At the DFT-HSE06 level, Cs2CdGeTe4 [I-42m] shows a computed smallest direct gap of 1.993 eV and a hole mass (harmonic mean over directions) of 0.572 m_e.